With transition-state theory on HSE06-D3(BJ)//r2SCAN+rVV10, we obtain for the etch step H2O2(g) → H2O (near the surface, with no covalent bond to it) + O (on the site's neighbour Si and a further Si), with the surface's Si-Si and P-Si parted (the first reaction of H2O2 near the Si-Si back bond of (*Si)2(*SiH)SiH; doped with P; P in place of a subsurface Si, two bonds from the site) on dimerized Si(100)-(2×1) with one terminal Si-H bond per dimer atom (1.18 nm² cell) (remark: r2SCAN+rVV10 missed its lab check on barriers; a state is metallic, and so sensitive to the k-mesh; another bond may react more easily; for very heavy doping, and the dopant's effect is uncertain by about 0.1 eV; its electronic state is in doubt) a log10 of the rate of crossing the barrier in s⁻¹ (from the gas at 1 Torr, per free site, 25 °C) of -0.7, a log10 of the rate of crossing the barrier in s⁻¹ (from the gas at 1 Torr, per free site, 250 °C) of 1.2, a log10 of the rate of crossing the barrier in s⁻¹ (from the gas at 1 Torr, per free site, 600 °C) of 2.4, a log10 of the rate constant of crossing the barrier in s⁻¹ (from the adsorbed state, 25 °C) of 5.6, a log10 of the rate constant of crossing the barrier in s⁻¹ (from the adsorbed state, 250 °C) of 9.1 and a log10 of the rate constant of crossing the barrier in s⁻¹ (from the adsorbed state, 600 °C) of 11.0.
With transition-state theory on HSE06-D3(BJ)//r2SCAN+rVV10, we obtain for the reaction O-Zr(NEtMe)3* + H2 → O-ZrH(NEtMe)2* + HNEtMe (co-reactant's ligand exchange; following O-H* + Zr(NEtMe)4 → O-Zr(NEtMe)3* + HNEtMe; the grafted Zr is bonded to one O and one OH of the surface) on α-cristobalite SiO2(101) with a single-silanol surface concentration of 4.9 × 10¹⁴ cm⁻² (1.63 nm² cell) (remark: r2SCAN+rVV10 missed its lab check on barriers; a barrierless path may exist; the products lie above the transition state) a log10 of the rate of crossing the barrier in s⁻¹ (from the gas at 1 Torr, per free site, 100 °C) of -9.2, a log10 of the rate of crossing the barrier in s⁻¹ (from the gas at 1 Torr, per free site, 200 °C) of -6.4, a log10 of the rate of crossing the barrier in s⁻¹ (from the gas at 1 Torr, per free site, 300 °C) of -4.6 and a log10 of the rate of crossing the barrier in s⁻¹ (from the gas at 1 Torr, per free site, 400 °C) of -3.4.
With transition-state theory on r2SCAN+rVV10, we obtain for the reaction O-H* + InMe3 → O-InMe2* + CH4 (first ligand exchange) on β-Si3N4(0001) with 6.0 OH and 6.0 NH per nm² (1.50 nm² cell) (remark: this method missed its lab check on barriers) a log10 of the rate of crossing the barrier in s⁻¹ (from the gas at 1 Torr, per free site, 100 °C) of 4.2, a log10 of the rate of crossing the barrier in s⁻¹ (from the gas at 1 Torr, per free site, 200 °C) of 3.6, a log10 of the rate of crossing the barrier in s⁻¹ (from the gas at 1 Torr, per free site, 300 °C) of 3.2, a log10 of the rate of crossing the barrier in s⁻¹ (from the gas at 1 Torr, per free site, 400 °C) of 2.9, a log10 of the rate constant of crossing the barrier in s⁻¹ (from the adsorbed state, 100 °C) of 6.6 and a log10 of the rate constant of crossing the barrier in s⁻¹ (from the adsorbed state, 200 °C) of 8.1.
With transition-state theory on HSE06-D3(BJ)//r2SCAN+rVV10 with a ωB97M-V cluster correction, we obtain for the etch step F2(g) → F (on a further Ge) + F (on a further Si), with the surface's Ge-Si parted (the first reaction of F2 near the Si-Ge back bond of (*Ge)SiF3; once the site has reacted with 2 F2) on Si0.5Ge0.5(100)-(2×1) with one F per dimer atom (near the site: one Ge atom starts bonded to Si at 2.36, Ge at 2.43, Ge at 2.44, Ge at 2.45 Å, 1.22 nm² cell) (remark: r2SCAN+rVV10 missed its lab check on barriers; another bond may react more easily; one random arrangement of the alloy; the saddle may be that of another motion) a log10 of the rate of crossing the barrier in s⁻¹ (from the gas at 1 Torr, per free site, 25 °C) of 2.5, a log10 of the rate of crossing the barrier in s⁻¹ (from the gas at 1 Torr, per free site, 250 °C) of 2.9 and a log10 of the rate of crossing the barrier in s⁻¹ (from the gas at 1 Torr, per free site, 600 °C) of 3.2.
Calculations on the etch step (*Ge)2(*GeI)GeI + HF(g) → (*Ge)2(*GeI)GeF + HI(g) (HF replacing I) on Ge(100)(2×1)-I, one I atop each dimer atom (1.28 nm² cell) with transition-state theory on rev-vdW-DF2//r2SCAN+rVV10 (remark: r2SCAN+rVV10 missed its lab check on barriers) yield a log10 of the rate of crossing the barrier in s⁻¹ (from the gas at 1 Torr, per free site, 25 °C) of -10.5, a log10 of the rate of crossing the barrier in s⁻¹ (from the gas at 1 Torr, per free site, 250 °C) of -4.7, a log10 of the rate of crossing the barrier in s⁻¹ (from the gas at 1 Torr, per free site, 600 °C) of -1.5 and a log10 of the rate constant of crossing the barrier in s⁻¹ (from the adsorbed state, 25 °C) of -4.3.